First-principles data

According to rev-vdW-DF2//r2SCAN+rVV10, the reaction SiH3CH3(g) → SiH2CH3* + H* (dissociative adsorption) at the two atoms of one dimer (bare Si and bare Si) on clean Si(001)-2×1, with one As atom in the nearest like top site that isn't bonded to the site (2.36 nm² cell) (remark: r2SCAN+rVV10 missed its lab check on barriers) has an activation energy from the adsorbed state of 0.32 eV, an apparent barrier referenced to separated reactants of -0.16 eV and a reverse reaction barrier of 2.00 eV. According to TASK, an N vacancy with added H near the interface of pseudomorphic Al0.25Ga0.75N on GaN(0001) (1.6 Å deep in GaN, interface 1, Ga-face (0001) GaN/Al₀.₂₅Ga₀.₇₅N) (remark: one site in one model; a metastable level in HSE06; its depth differs with its charge; the same calculation in HSE06 missed its lab check) has a +1/0 CTL relative to the GaN VBM of 1.60 eV.